First-principles data

## a free-standing (110) film of 8 cation layers cut from monoclinic (P21/c) ZrO2, at +3% biaxial strain, bare
r2SCAN+rVV10 results
remark: not checked against measurements; the k-mesh can miss a band edge
IP (average of both sides): 6.19 eV
electron affinity averaged over both surfaces: 1.97 eV
theoretical energy band gap (counting any surface states): 4.2 eV

## Si(111), with one H on each top Si atom, reaction Si-H* + SiH2(NEt2)2 → Si-SiH2(NEt2)* + HNEt2 (ligand exchange on a hydrogen-ended surface), 1.15 nm² cell
HSE06-D3(BJ)//r2SCAN+rVV10 results
remark: not checked against measurements
E(TS) − E(adsorbed reactants): 0.96 eV
ΔE_TS (vs. separated reactants): 0.24 eV
ΔE‡_rev (adsorbed products → TS): 0.68 eV
effective barrier with desorption included (largest climb from any state to a later one along the reaction path): 0.96 eV

## the reaction cyclo[C(CH2CH3)(SiH)CHCHCHCH]* → cyclo[C(CH2CH3)(Si)CHCHCHCH]* + H* on Ru/Si-terminated CsCl-type RuSi(110)
harmonic transition-state theory on r2SCAN+rVV10//rev-vdW-DF2 results
remark: the same calculation in rev-vdW-DF2 missed its lab check on barriers
lg(k_fwd/s⁻¹) at 200 °C: 6.8
lg(k_fwd/s⁻¹) at 300 °C: 8.0
lg(k_fwd/s⁻¹) at 400 °C: 8.8
300 °C reverse rate constant per site at unit coverages, log10(k/s⁻¹): 10.1

## Al(N(CH3)2)2Cl adsorbed on Al-terminated θ-CuAl2(001)
r2SCAN+rVV10//rev-vdW-DF2 results
remark: the same calculation in rev-vdW-DF2 missed its lab check
E_ad (negative = bound): -3.05 eV
formation energy with Al(s), CH4(g), NH3(g), HCl(g) and H2(g) as reference species: -0.41 eV

## silanol-terminated SiO2(101) in the α-cristobalite structure, α_OH = 4.9 OH/nm² (single silanols only), reaction O-HfCl3* + Me2NNH2 → O-HfCl2(NHNMe2)* + HCl (co-reactant's ligand exchange; following O-H* + HfCl4 → O-HfCl3* + HCl; the grafted Hf is bonded to one O and one OH of the surface), slab model with a 1.63 nm² lateral cell
rev-vdW-DF2//r2SCAN+rVV10 results
remark: r2SCAN+rVV10 missed its lab check on barriers; a barrierless path may exist; a lower path may exist; the saddle may be that of another motion
surface reaction barrier from the adsorbed reactant, E_act: 0.95 eV
energy of the transition state above the separated reactants: -0.11 eV
reverse activation barrier with an intermediate as starting state: 0.45 eV
overall reaction barrier, maximum energy rise from any state to a subsequent state, including product desorption: 1.27 eV

## gaseous ZnCl2(NH2Me)
PBE0-D3(BJ) results
dipole moment: 6.33 D
HOMO level: -8.14 eV
theoretical H-L gap: 7.11 eV
zero-point vibrational energy: 183.4 kJ mol⁻¹
standard molar entropy S°_m(298 K): 393 J/(mol K)
harmonic frequency of the strongest IR band: 1020 cm^-1

## wurtzite Al0.75Sc0.25N co-doped with Be on 4.17% of cation sites and O on 4.17% of anion sites, zero external stress, random alloy modelled by one Al34Sc12Be2N46O2 SQS
r2SCAN+rVV10 results
effective coordination number of Al: 4.0
average first-shell bond length of Al: 1.895 Å
effective coordination number of Sc: 4.0
average first-shell bond length of Sc: 2.073 Å
effective coordination number of Be: 3.0
average first-shell bond length of Be: 1.712 Å

## the gas-phase reaction Si(CH3)3(OH) → Si(CH3)2(O) + CH4
ωB97M(2)//PBE0-D3(BJ) results
remark: not checked against measurements
enthalpy change for the reaction at 298 K: 158.6 kJ mol⁻¹

## second transition state in the aqueous cleavage of the Si-N bond of Si(NH2)2F-NHSiH3 (a cluster model of silicon nitride) by F⁻, 4 further explicit waters, etchant at 1 mol/L, associative path; at this point: 2 H transfers
ωB97M-V/SMD//B3LYP-D4 results
Wiberg bond index of the Si–N bond to the leaving group: 0.69
IAO charge on the central Si atom: 1.79 e
leaving N atom charge (IAO): -1.17 e

## [NbO(O2)(OH)3(H2O)]²⁻ in aqueous solution, distorted pentagonal bipyramidal, singlet, ligand bound by 2 O; ligand, in any protonation state: peroxide
ωB97M-V/SMD//B3LYP-D4 with no outer waters results
q_IAO(Nb): 1.71 e
O2 ligand group charge from intrinsic atomic orbital analysis: -1.12 e
⟨q_IAO⟩ of the OH ligands: -0.60 e
partial charge of the oxo oxygen in the intrinsic atomic orbital basis: -0.85 e
IAO-derived charge of the aquo ligand: 0.07 e
q_IAO(most positive H): 0.417 e

## ZnO (hexagonal, P63mc) with 2.78% Ga occupancy on the Zn site (1.2×10²¹ cm⁻³), neutral dopants on a regular lattice, r2SCAN cell of the dopant-free crystal, SOC off
r²SCAN results
remark: the same calculation in HSE06 missed its lab check
optical effective mass for E ∥ c (pure host, rigid bands, equal electron count): 0.457 m_e
optical effective mass perpendicular to the c axis (undoped host, rigid bands, same electron concentration): 0.477 m_e

## ZrO2:(Al,F) in the polar Pca2₁ phase, 3.12% cation-site Al and 1.56% anion-site F, zero stress, single Zr31AlO63F SQS, homogeneous polarization switching via the tetragonal phase
HSE06 on r2SCAN+rVV10 geometries results
theoretical energy band gap (at the transition state): 5.7 eV

## amorphous SiN:H containing 20 at.% hydrogen (modeled as Si44N62H26), reaction Si-H + NH3 → Si-NH2 + H2 of one molecule with one Si-H bond, for the bond that gave the lowest TS in the search
rev-vdW-DF2 on r2SCAN+rVV10 geometries results
remark: barely checked against measurements; the glass is a bond-switching model; probably about 0.2 eV too low, to judge by coupled cluster on molecules
barrier height from the molecule's lowest-energy configuration adjacent to the bond: 1.42 eV

## melt-quenched amorphous InGaZnO4 (quench rate 3 K/ps), Ga atom (bonded to 5 O and 1 H; to 4 O without the defect; 2.14 Å from the defect) at interstitial H (charge -1; as H on metal; nearest metals In at 1.8 Å, Ga at 2.1 Å, Ga at 2.6 Å, Ga at 2.8 Å and Ga at 2.8 Å)
LAK on r2SCAN geometries results
remark: such values missed their lab check; a learned potential made the glass; usually not the lowest form at this charge; includes a lasting rearrangement of the glass
⁷¹Ga quadrupole coupling C_Q (eQV_zz/h): 14.2 MHz

## pristine copper (111) substrate, C atom (bonded to 2 O and C) of intact adsorbed acetic acid, areal coverage of 1.14 per square nanometer
PBEsol ΔSCF on r2SCAN+rVV10 geometries results
carbon 1s electron binding energy below the Fermi level after calibration against a single experimental peak: 287.75 eV

## SF6 on unpassivated AlN(10-10), coverage 1.08 per nm², reacted: split into SF3 (on N) and 3 × F (on Al), 3 S-F bonds opened
ωB97M-V//r2SCAN+rVV10 results
remark: not checked against measurements; other products may be lower
reactive chemisorption energy, gas-phase reference (negative = exothermic): -5.55 eV

## amorphous In-Ga-O with In:Ga = 1:5, Ga atom (bonded to 5 O; to 4 O without the defect; 2.67 Å from the defect) at an O vacancy (charge 0; the missing O was bonded to 3 Ga; nearest metals Ga at 1.4 Å, Ga at 1.5 Å, Ga at 2.3 Å, Ga at 2.7 Å and Ga at 3.4 Å)
HSE06 on r2SCAN geometries results
remark: such values missed their lab check; a learned potential made the glass; includes a lasting rearrangement of the glass
⁷¹Ga quadrupole coupling C_Q (eQV_zz/h): 21.0 MHz

## clean (110) surface of tungsten, reaction HfCp2Cl2 → C10H9Cl2Hf* + H* (by C-H scission; HfCp2Cl2 = dichlorobis(cyclopentadienyl)hafnium) at a full inhibitor layer of acetic acid (bound by AcOH → C2H3O2* + ½ H2; 7.4 per nm²), less one molecule per cell,, 1.48 nm² of surface per supercell
rev-vdW-DF2//r2SCAN+rVV10 results
remark: not checked against measurements; from a constrained structure, not a true saddle; its electronic state is in doubt
E_TS − E_IS, with the adsorbed state as initial state (IS): 4.55 eV

## amorphous Al2O3 with 7.2 OH per nm², reaction [C6H5N]H* + Mo(NtBu)2(NMe2)2 → [C6H5N]Mo(NtBu)2(NMe2)* + HNMe2 (Mo(NtBu)2(NMe2)2 = bis(tert-butylimido)bis(dimethylamido)molybdenum) at a full inhibitor layer of aniline (bound by aniline + OH* → C6H6N* + H2O; 4.5 per nm²), less one molecule per cell,, 1.11 nm² cell
optB88-vdW//r2SCAN+rVV10 results
remark: not checked against measurements; crowded by its periodic images; one patch of a glass that a learned potential made; the slab has a lower form
E_TS − E_IS, with the adsorbed state as initial state (IS): 2.70 eV

## polar orthorhombic (Pca21) HfO2 with Al on 12.5% of the cation sites and compensating vacancies on 3.12% of the O sites, (111) film at 0% biaxial strain, one quasi-random Hf28Al4O62 cell, single domain, axis 1 the long one and 3 along the polarization as counted from fluorite
LDA results
remark: not checked against measurements; a more distorted form of the stress-free polar phase is lower
clamped-film piezoelectric coefficient d33,f along the film normal: -2.23 pm/V

## amorphous In-Ga-Zn oxide (In:Ga:Zn = 1:1:2), In atom (with a share of the trapped electrons; neighbours O at 2.12, 2.20, 2.35, 2.39 and 2.44 Å; nearest metal In at 2.74 Å; 2.7 Å from the defect) at interstitial H (charge -1; as a hydroxyl; nearest metals Ga at 2.4 Å, In at 2.7 Å, In at 2.8 Å, Zn at 3.0 Å and In at 3.0 Å)
r²SCAN results
remark: a learned potential made the glass; it may ionize in a larger cell; metals trap two of the electrons, and in HSE06 such forms are almost never as stable as charge +1; includes a lasting rearrangement of the glass
defect-induced increase in the s-electron population of the atom's sphere: 0.15

## clean (0001) surface of ruthenium, (benzene)(1,3-cyclohexadiene)ruthenium adsorbed on a full inhibitor layer of butanethiol (bound by BuSH → C4H9S* + ½ H2; 5.7 per nm²), less one molecule per cell,, surface cell area 1.57 nm², p = 10 Pa
transition-state theory on rev-vdW-DF2//r2SCAN+rVV10 results
remark: not checked against measurements; with estimated vibrations
common logarithm of the fraction of sites occupied by the intact molecule at equilibrium at 250 °C, disregarding reactions: -9.6

## monoclinic Ga2O3, defect pair of a Ga vacancy defect and Si substituting for Ga, charge -1, spin 1/2, on the Ga site with 4 O at a mean 1.84 Å and the Ga site with 4 O at a mean 1.84 Å, about Cs symmetry, nucleus: O with 4 Ga at 1.87 to 2.12 Å, 2.56 Å from the atom with the most spin, mean of 2 alike
HSE06 results
remark: this charge is never the stable one
principal component of A(¹⁷O) with the smallest absolute value: 0.24 MHz
¹⁷O HFC principal value A_ii (second largest in magnitude): 0.47 MHz
largest-magnitude principal value of the ¹⁷O hyperfine tensor: -22.0 MHz
core contribution to the ¹⁷O Fermi contact term: 5.91 MHz

## La3Sn4 in Cmcm, r2SCAN structure, axes a < b < c
r2SCAN+SOC results
ballistic-limit conductance per cross-sectional area, current crossing the (111) plane: 0.204 ×10¹⁵ S/m²